Formula; Symmetry; Theory; Calculated band gap [eV]
Ti6VAl3 intermetallic; No. 11; r2SCAN; 0.00
C4H6N4; No. 15; HSE06; 3.13